[r²SCAN+rVV10] monolayer MoS2 on Ti2CCl2: work per unit area to rigidly separate the interface = 0.300 J/m2, monolayer–substrate separation = 3.219 angstrom, contact work function = 4.625 eV, sheet-induced vacuum level shift = 0.170 eV
[r²SCAN+rVV10] 1L-SnO contacted by NiSi2 (111): work per unit area to rigidly separate the interface = 0.699 J/m2, monolayer–substrate separation = 2.374 angstrom, contact work function = 4.652 eV, sheet-induced vacuum level shift = -0.823 eV